First-principles data

r2SCAN+rVV10 run on YBiS₃ (space group C2/m), spin-unpolarized finished: formation energy = -1.2 eV/atom
r²SCAN run on HoNiPb (space group F-43m) finished: formation energy = -0.5 eV/atom
HSE06+D3 run on ZrN₂O₅ (space group P-1) finished: formation energy = -1.4 eV/atom
r²SCAN run on PtGaAl (space group Cmce) finished: formation energy = -0.8 eV/atom
r²SCAN run on BaSnMoO₆ (space group P312) finished: formation energy = -2.3 eV/atom
r2SCAN+U run on Cu3Fe8AlO16 (space group P-4m2) finished: formation energy = -1.6 eV/atom
r2SCAN+rVV10 run on MoCuAsS (space group R3m) finished: formation energy = -0.3 eV/atom
r²SCAN run on MnZr₃N₅ (space group C2/m) finished: formation energy = -1.5 eV/atom